Computed values

La6Co3Zn (P21/m) by r²SCAN -> nearest neighbours (Co–Co) 2.23 Å, nearest neighbours (La–Co) 2.48 Å, nearest neighbours (Co–Zn) 2.86 Å
ordered Hf$_{0.5}$Ti$_{1.5}$Al (P-3m1) by r²SCAN -> elastic constant (C11) 230 GPa, elastic constant (C12) 95.0 GPa, elastic constant (C13) 54.3 GPa, elastic constant (C33) 219 GPa, elastic constant (C44) 76.6 GPa, elastic constant (C14) 2.6 GPa
C32H32N2 (P-1) by r²SCAN+rVV10 -> energy of formation -0.04 eV/atom
Sb$_{5}$O$_{7}$I (P-62c) by r²SCAN+rVV10 -> electron mass (in the ab plane) 0.61 m_e, electron mass (along c) 1.1 m_e